Crystal; Symmetry; Method; Result
GdFeON; Pca21; r²SCAN; volume per atom 14.7 Å3/atom
NaMoO2(AsO4); Pca21; r²SCAN; "electron DOS mass m_de 3.5 m_0; conduction-band effective DOS at 300 K 1.7e+20 cm⁻³; energy separation to the next conduction band 0.00 eV; hole effective mass 8.4 m_0; hole density-of-states effective mass 7.8 m_0; N_V (300 K) 5.5e+20 cm⁻³"
tetragonal La4GeTe3; I4/mmm, tetragonal; r²SCAN+rVV10; "orbital-resolved DOS at E_F for La 5d (eV⁻¹ per La atom) 0.62; orbital-resolved DOS at E_F for La 4f (eV⁻¹ per La atom) 0.12; orbital-resolved DOS at E_F for Ge 4s (eV⁻¹ per Ge atom) 0.003; orbital-resolved DOS at E_F for Ge 4p (eV⁻¹ per Ge atom) 0.17; orbital-resolved DOS at E_F for Te 5s (eV⁻¹ per Te atom) 0.003; orbital-resolved DOS at E_F for Te 5p (eV⁻¹ per Te atom) 0.055"
cubic NbCo4Rh; F-43m, cubic; r²SCAN; "μ_0M 1.14 T; DOS spin polarization at E_F -50 %"